formula, symmetry, case, experiment, method, remark, result
Y2CuAl3, P3m1, -, -, PBEsol, -, N(E) within ~0.2 eV of EF 0.469 states/eV per atom; modulus of rigidity (Hill average) 54.23 GPa; Hill Young's modulus EH 132.5 GPa; c11 160.9 GPa; c12 55.93 GPa; c13 50.70 GPa
Ti₃Mo, "Amm2, #38", -, -, WC, -, N(E) within ~0.2 eV of EF 1.389 states/eV per atom; mean magnitude of the group velocity on the Fermi surface 2.437 10⁵ m/s
Hf6CNO, P312, -1.5% uniaxial strain along [1-100], -, r2SCAN, -, average strain perpendicular to the loading direction 0.387 %
Li₂InAlS₂Se₂, "C2, #5", -, -, r2SCAN, without LO-TO splitting, highest phonon wavenumber at q = 0 (without LO–TO splitting) 427 cm⁻¹
Hg3ZnSTe3, Amm2, -, -, PBEsol, -, maximum phonon frequency at Γ (simulation cell) 222.8 cm⁻¹
La₃Tl₃S₃TeSe₂, "Cm, #8", -, -, r2SCAN+SOC, -, electron effective mass 0.95 m_e
diplatinum silicide (Pt₂Si), "Fm-3m, #225", -, Pt2Si (I4/mmm): formation enthalpy -213 kJ/mol (298 K), PBEsol, -, formation energy per atom -0.74 eV/atom
TaTiB₄, "P6/mmm, #191", -, -, PET-MAD-S 1.6 (machine-learned potential), -, cell volume per atom 8.8 A^3/atom
AuMgBi, F-43m, at 3 GPa, -, rSCAN, -, N(E) within ~0.2 eV of EF 0.203 states/eV per atom; mean magnitude of the group velocity on the Fermi surface 8.889 10⁵ m/s
2H-YCuO₂, -, -, YCuO2 (phase not stated): optical gap 3.5 eV, HSE06, -, theoretical band gap 3.95 eV
NaLa2TaO6, R3, -, -, PBEsol, -, mh* (harmonic average over directions) 2.258 m_e; modulus of rigidity (Hill average) 46.19 GPa; Hill Young's modulus EH 113.5 GPa; c11 180.7 GPa; c12 80.19 GPa; c13 29.71 GPa
LiBSnO₄, "I-4, #82", -, -, LAK, doubtful, mh* (harmonic average over directions) 2.779 m_e
CsRb2BiF6, R3, -, -, rMS-RPBEl, -, formation energy per atom -2.50 eV/atom
Pr₂CuNi₃B₄, "C222, #21", -, -, PBEsol, -, theoretical density 7.644 g/cc; average nearest-neighbor distance 2.181 Å; cell parameter a 4.913 Å; b lattice parameter 10.14 Å; lattice parameter c 4.925 Å; mean distance between the nickel site and the 4 closest atoms 2.024 Å
ScInN₂, "Pmmn, #59", -, -, PET-OMAD-S (machine-learned potential), -, cell volume per atom 11.8 A^3/atom
La₂PdZnAs₂O₂, "P-4m2, #115", uniaxial [100] strain of +0.8%, -, PBEsol, -, N(E) within ~0.2 eV of EF 0.441 states/eV per atom; E(ε) − E(0) 0.285 meV atom⁻¹; uniaxial stress σ (positive in tension) 0.793 GPa